Simulation summary

PBEsol gives InAlPAs (Cm, #8) a calculated band gap of 1.16 eV.